Simulation summary

surface reaction HCOOH_ads → COOH_ads + H_ads on Rh(211) with 5.6 × 10¹⁴ cm⁻² of preadsorbed Cl, 1.07 nm² of surface per periodic cell by rev-vdW-DF2 (remark: this method missed its lab check on clean surfaces' barriers; the barrier may be too high, as the path starts above the reactants' lowest state; any barrier to entering the layer is left out) → transition-state energy relative to the gas-phase reactant 0.03 eV
dissociation of adsorbed (CH3)2NNH2 to adsorbed N(CH3)2 and NH2 on the Mo(110) surface with PF3 preadsorbed at a coverage of 3.6 nm⁻², lateral cell area: 1.12 nm² by RPBE//rev-vdW-DF2 (remark: any barrier to entering the layer is left out) → transition-state energy relative to the gas-phase reactant -0.23 eV